crystal & symmetry & method & result \\
\hline
CuGa2LiSe4 & No. 121 & HSE06 & calculated smallest direct gap 1.600 eV \\
CuIrSc2 & No. 225 & PET-OMat-S (machine-learned potential) & energy of formation -0.7 eV/atom \\
CuMo2Ni & No. 25 & PET-OMat-S (machine-learned potential) & energy of formation 0.1 eV/atom \\
Cd4Se5TeZn2 & No. 8 & HSE06 & energy of formation -0.8 eV/atom \\